Computed values

monoclinic InGa₃N₂Sb₂ (space group Cm), (010) surface, 5.7 Å thick layer by r2SCAN → E_vac − E_CBM 4.21 eV
KNO2 (space group P21/c), (001) surface, 6.7 Å film by LDA → E_vac − E_CBM 2.56 eV
rhombohedral Pt₂Cu₃Al₂ (space group R3m) by PBEsol → volume per atom 13.5 Å³/atom
tetragonal Rh₄Pt₅Zn (space group P4/mmm) by PBEsol → single-crystal elastic constant C33 363.2 GPa, single-crystal elastic constant C44 127.7 GPa, Poisson's ratio (Voigt–Reuss–Hill average) 0.322, longitudinal sound velocity vl (polycrystalline) 4.952 km s⁻¹, aggregate shear-wave velocity VS 2.537 km s⁻¹, elastic-constant Debye temperature TD 349.2 K
orthorhombic Ba₃CaMg (space group Cmcm), (010) surface, 12.1 Å thick layer by HSE06 → density of electronic states g(E) within roughly 0.2 eV on either side of the Fermi level 1.200 states/eV per atom
Sn2PtS4Se2, neutral Se vacancy (next to 1 Pt and 2 Sn) in a sheet, 27-atom cell, from the pure elements by r2SCAN → ΔEf 1.63 eV
CaMg2Pd9 (space group P4/mmm) by AM05 → density of electronic states g(E) within roughly 0.4 eV on either side of the Fermi level 0.827 states/eV per atom
tetragonal Nb₇Ru (space group I4/mmm) by HSE06 → calculated band-gap energy 0.00 eV
tetragonal Zr₂TaSi₂ (space group P4/mbm), (100) surface, 6.8 Å thick layer by TM → density of electronic states g(E) within roughly 0.2 eV on either side of the Fermi level 1.065 states/eV per atom
monoclinic RuInI₆ (space group C2) by MACE-MPA-0+D3(BJ) (machine-learned potential) → volume per atom 34.4 Å³/atom
Fe3Al2Si (space group P63/mmc), (10-10) surface, 8.3 Å film by HISS (remark: doubtful: it includes the strain energy of another functional's geometry) → surface formation energy 1.56 J/m2
rhombohedral Mn₂AuC (space group R-3m), (11-20) surface, 7.2 Å thick layer by r2SCAN → density of electronic states g(E) within roughly 0.2 eV on either side of the Fermi level 0.481 states/eV per atom, spin polarization near the Fermi level -13.72 %, highest spin moment of any atom 3.418 μ_B
trigonal CoAl₁₁ (space group P-3m1), neutral Al antisite on the Co site, calculated in a cell of 48 atoms by HSE06 (remark: doubtful) → cell spin magnetic moment 3.284 μ_B
tetragonal RuRhPt₂Al₄ (space group P4mm) by PET-MAD-S 1.6 (machine-learned potential) → bulk elastic modulus 180 GPa
rhombohedral KNa₂Ag₃P₂ (space group R-3m) by LDA → calculated max. energy gap near EF 0.419 eV, calculated ε(lowest unoccupied) − ε(highest occupied) 0.419 eV
tetragonal TiNbMoGa (space group P4mm), Pb at the Ga position, 1 of 8 replaced by HSE06 → energy of substitution 1.51 eV